Within PBEsol, Hf2ZrN in Pnna is found to have a lowest q = 0 optical phonon frequency ν_opt (minus sign if imaginary) of 67.86 cm^-1.
Hf2RuRh in P4/mmm was studied in BLYP, where its lowest q = 0 optical phonon frequency ν_opt (minus sign if imaginary) equals 74.92 cm^-1.
Within PBEsol, MnNi2Zn in I4/mmm is found to have a lowest q = 0 optical phonon frequency ν_opt (minus sign if imaginary) of 194.7 cm^-1.
Within PBEsol, Co3NiCu3 in Imm2 is found to have a lowest q = 0 optical phonon frequency ν_opt (minus sign if imaginary) of 85.16 cm^-1.